Cleavage fracture on a (111) plane decorated with In_Cu substitutional defects in copper (space group Fm-3m, cubic) (indium sheet concentration 6.03/nm², equivalent to 1 in every 3 primitive planar cells, neutral supercell, split at an interlayer distance of 2.06 Å) was studied in RPBE on rescaled r2SCAN geometries (remark: not checked against measurements), where its relaxed work of separation (both faces together) equals 1.291 J/m².